At the ωB97M-V//r2SCAN+rVV10 with a CCSD(T) cluster correction level, the reaction PH3(g) + H* → PH2* + H2(g) (exchange with a surface group; the two bonds swap partners) at a surface Si atom on Si(001)-(2×1):H at an in-plane strain of −1.5% (2.29 nm² cell) (remark: not checked against measurements) shows an adsorption energy of the reactant before it reacts (negative values mean binding) of -0.25 eV, an energy of reaction between isolated reactants and isolated products of -0.24 eV, a reaction energy ΔE, separated reactants → adsorbed products (before desorption) of -0.29 eV and a desorption energy E_des (gaseous product) of 0.04 eV.